formula, symmetry, case, theory, remark, calculated least direct gap [eV], expt.
orthorhombic perovskite SmFeO3, -, -, r2SCANh, 4f levels left out, 3.06, optical gap = 2.06 eV
wurtzite GaN, P63mc, on the r2SCAN structure, r2SCANh, -, 3.07, band gap = 3.42 eV (direct)